Calculated properties

We ran hybrid DFT (HSE06) on Ga₂B₂N₃P (space group R3m) and found that its theoretical band gap is 1.8 eV.

We ran rVV10 on C₁₄H₁₀Br₄FeS₉ (space group P-1) (remark: without LO-TO splitting) and found that its highest zone-center phonon frequency is 3044 cm-1.

We ran HSE06+D3 on PbCa₂Cl₆ (space group P-31m) and found that its theoretical band gap is 5.1 eV.

We ran DFT (PBEsol) on InAl5P2As4 (space group P3m1) and found that its mean electron effective mass is 0.34 m_e.

We ran DFT (LDA) on Na₃Ba₃As₂Bi (space group P-62m) (at 4.5 GPa) and found that its mean electron effective mass is 0.20 m_e.

When BiInNaH (space group P6₃mc) is calculated with DFT (LDA), the theoretical band gap is 0.4 eV.

We ran PET-OMAD-S (machine-learned potential) on Zn₂AgCu₃Si₂Te₈ (space group C2) (-0.5% biaxial strain in the (010) plane) and found that its volume is 27 Å³/atom.

When ZnNi₉Sb₂ (space group P4/mmm) is calculated with DFT (PBEsol), the transverse speed of sound in a polycrystal is 2.971 km/s and the elastic Debye temperature is 433.2 K.

When Rb2InBiBr6 (space group Fm-3m) (on the lattice of Rb2InBiI6) is calculated with evGW0@r²SCAN, the theoretical smallest direct gap is 3.446 eV and the median energy of the optical transitions is 6.295 eV.

When iron (space group Fm-3m) (+0.5% uniaxial strain along [111]) is calculated with WC, the density of states within about 0.2 eV of the Fermi level is 1.613 states/eV per atom, the mean Fermi velocity is 3.773 10⁵ m/s and the spin polarisation near the Fermi level is -9.25 %.

We ran DFT (PBEsol) on MnLi₄Te₄ (space group I-42m) and found that its net magnetic moment is 0.3 μB/atom.

When TiSn₂S₄Se₂ (space group P3m1) is calculated with DFT (LDA), the volume is 21 Å³/atom.

We ran DFT (r2SCAN) on Hf9Ni11 (space group I4/m) (at 2 GPa) and found that its volume is 15 Å³/atom.

When Sn₂Cs₂STe₂ (space group C2/m) is calculated with MACE-MPA-0+D3(BJ) (machine-learned potential), the formation energy is -0.7 eV/atom.

When SnCd₂Pb₂Se₅ (space group P-1) (at 4 GPa) is calculated with hybrid DFT (HSE06), the theoretical band gap is 0.7 eV.

We ran DFT (PBEsol) on Cd2Zn2SeTe3 (space group Fmm2) (C2 order) and found that its energy relative to the Fmm2 order is -0.025 meV/atom.